Simulation summary

G-phase Ta$_6$Co$_{16}$Ge$_7$ by r2SCAN (remark: metallic, and in good metals electrons carry most of the heat) => ratio of bulk to shear moduli (K/G) 1.88, longitudinal wave speed c$_L$ 5.70 km/s, transverse speed of sound 3.18 km/s, average sound speed v$_{avg}$ 3.54 km/s, T$_D$ 454 K, κ$_{min}$ 1.2 W/mK
Ag$_3$SF (space group C2/m, monoclinic) by r2SCAN => ratio of bulk to shear moduli (K/G) 4.53, longitudinal wave speed c$_L$ 2.81 km/s, transverse speed of sound 1.16 km/s, average sound speed v$_{avg}$ 1.31 km/s, T$_D$ 151 K, κ$_{min}$ 0.43 W/mK
Mn$_2$GaB$_2$ (space group Cmmm, orthorhombic) by r2SCAN (remark: metallic, and in good metals electrons carry most of the heat) => ratio of bulk to shear moduli (K/G) 1.29, longitudinal wave speed c$_L$ 6.43 km/s, transverse speed of sound 3.97 km/s, average sound speed v$_{avg}$ 4.38 km/s, T$_D$ 606 K, κ$_{min}$ 1.7 W/mK
ZnMn2O4 (space group I41/a) by r2SCAN+U => ratio of bulk to shear moduli (K/G) 2.96, longitudinal wave speed c$_L$ 6.88 km/s, transverse speed of sound 3.32 km/s, average sound speed v$_{avg}$ 3.73 km/s, T$_D$ 504 K, κ$_{min}$ 1.5 W/mK